* Ge in Fd-3m, W substituting for Ge at the 30° Shockley partial, Burgers vector 1/6⟨112⟩, line along ⟨110⟩, glide plane (111), core structure: glide set, with its core atoms paired along the line, one defect per 16.1 Å of line: DFT (r2SCAN) (remark: this method missed its lab check in Si) binding energy to the dislocation in charge state 0 (positive = attractive) 0.26 eV
* GaP in F-43m, interstitial Cu at the core of the 30° Shockley partial dislocation with P core atoms, Burgers vector 1/6⟨112⟩, line along ⟨110⟩, glide plane (111), core structure: glide set, with its core atoms paired along the line, one defect per 15.4 Å of line: DFT (r2SCAN) (remark: this method missed its lab check in Si; includes the potential of a charged line, which depends on the cell) defect–dislocation interaction energy, attraction counted as positive, Fermi energy 0.29 eV above the valence band edge 0.43 eV, defect–dislocation interaction energy, attraction counted as positive, Fermi energy 1 eV above the valence band edge 1.85 eV
* Ag in Fm-3m, P solute substituting for Ag at the edge dislocation with Burgers vector 1/2⟨110⟩, slip vector 1/2⟨110⟩ on (111), line sense along ⟨112⟩, one defect per 9.9 Å of dislocation length: r²SCAN on PBEsol geometries (remark: this method missed its lab check) defect–dislocation interaction energy, with attraction counted as positive 0.24 eV
* Si in Fd-3m, Au at an Si lattice site, negative Frank partial (vacancy type),, Burgers vector 1/3⟨111⟩, line along ⟨110⟩, fault plane (111), core structure: 5/7 ring, with every atom fourfold, one defect per 15.4 Å of line: DFT (r2SCAN) (remark: this method missed its lab check) defect–dislocation interaction energy, attraction counted as positive, Fermi energy 0.15 eV above the valence band edge 2.05 eV, defect–dislocation interaction energy, attraction counted as positive, Fermi energy 0.54 eV above the valence band edge 2.31 eV
* C in Fd-3m, interstitial boron atom at a 90° Shockley partial dislocation, Burgers vector 1/6⟨112⟩, line along ⟨110⟩, glide plane (111), core structure: glide set, with the double-period reconstruction, one defect per 10.1 Å of line: HSE06 on r²SCAN geometries (remark: the same calculation in r2SCAN missed its lab check in Si) defect–dislocation interaction energy, attraction counted as positive, Fermi energy 0.01 eV above the valence band edge 7.25 eV, defect–dislocation interaction energy, attraction counted as positive, Fermi energy 4.81 eV above the valence band edge 8.13 eV
* GaAs in F-43m, interstitial Be at the core of the 90° Shockley partial dislocation with As core atoms, Burgers vector 1/6⟨112⟩, line along ⟨110⟩, glide plane (111), core structure: glide set, with the double-period reconstruction, one defect per 16.0 Å of line: DFT (r2SCAN) (remark: this method missed its lab check in Si; includes the potential of a charged line, which depends on the cell) defect–dislocation interaction energy, attraction counted as positive, Fermi energy 0.2 eV above the valence band edge 1.10 eV, defect–dislocation interaction energy, attraction counted as positive, Fermi energy 0.82 eV above the valence band edge 2.99 eV
* SiC in P63mc, Sc substituting for Si at the 90° Si-core basal Shockley partial, 4H polytype, Burgers vector 1/3⟨1-100⟩, line along ⟨11-20⟩, glide plane (0001), core structure: glide set, with the single-period reconstruction, one defect per 12.3 Å of line: HSE06 on r²SCAN geometries (remark: the same calculation in r2SCAN missed its lab check in Si; the clean core has a lower form, which was corrected for) E_b to the dislocation (E_b > 0 attractive), E_F at midgap, q_core = 0, q_bulk = -1 1.35 eV, binding energy to the dislocation in charge state 0 (positive = attractive) 2.54 eV, binding energy to the dislocation in charge state -1 (positive = attractive) 1.28 eV
* AlN in P63mc, Al-site Co at an a+c mixed threading dislocation (TMD), 1/3⟨11-23⟩ dislocation on (1-100), line parallel to [0001], energetically preferred core among those found, defect–defect distance along the line 10.0 Å: DFT (r2SCAN) (remark: this method missed its lab check in Si; may not be converged with the cell's size) binding energy to the dislocation in charge state -1 (positive = attractive) 1.38 eV, binding energy to the dislocation in charge state +1 (positive = attractive) 2.30 eV, binding energy to the dislocation in charge state 0 (positive = attractive) 1.82 eV, binding energy to the dislocation in charge state -2 (positive = attractive) 3.14 eV
* InP in F-43m, Ge_P at the In core of the 30° Shockley partial dislocation, Burgers vector 1/6⟨112⟩, line along ⟨110⟩, glide plane (111), core structure: glide set, with its core atoms paired along the line, one defect per 16.7 Å of line: HSE06 on r²SCAN geometries (remark: the same calculation in r2SCAN missed its lab check in Si; includes the potential of a charged line, which depends on the cell) defect–dislocation binding energy (>0 attractive), Fermi level 65% up the band gap, core charge +1, bulk charge -1 0.60 eV, binding energy to the dislocation in charge state -1 (positive = attractive) 0.20 eV
* GaSb in F-43m, Si_Sb at the Sb core of the 30° Shockley partial dislocation, Burgers vector 1/6⟨112⟩, line along ⟨110⟩, glide plane (111), core structure: glide set, with its core atoms paired along the line, one defect per 17.3 Å of line: DFT (r2SCAN) (remark: this method missed its lab check in Si; includes the potential of a charged line, which depends on the cell) defect–dislocation interaction energy, attraction counted as positive, Fermi energy 0.09 eV above the valence band edge 0.22 eV, defect–dislocation interaction energy, attraction counted as positive, Fermi energy 0.36 eV above the valence band edge 0.22 eV
* GaN in P63mc, substitutional Cd on the Ga site at a perfect basal ⟨a⟩ screw dislocation, Burgers vector 1/3⟨11-20⟩, line along ⟨11-20⟩, core structure: shuffle set, in the middle of a six-membered ring, one defect per 12.7 Å of line: HSE06 on r²SCAN geometries (remark: the same calculation in r2SCAN missed its lab check in Si) defect–dislocation interaction energy, attraction counted as positive, Fermi energy 0.16 eV above the valence band edge 1.60 eV, defect–dislocation interaction energy, attraction counted as positive, Fermi energy 2.98 eV above the valence band edge 1.12 eV
* AlSb in F-43m, C_Sb at the Sb core of the 30° Shockley partial dislocation, Burgers vector 1/6⟨112⟩, line along ⟨110⟩, glide plane (111), core structure: glide set, with its core atoms paired along the line, one defect per 17.5 Å of line: HSE06 on r²SCAN geometries (remark: the same calculation in r2SCAN missed its lab check in Si; includes the potential of a charged line, which depends on the cell) defect–dislocation interaction energy, attraction counted as positive, Fermi energy 0.14 eV above the valence band edge 0.75 eV, defect–dislocation interaction energy, attraction counted as positive, Fermi energy 1.01 eV above the valence band edge 0.75 eV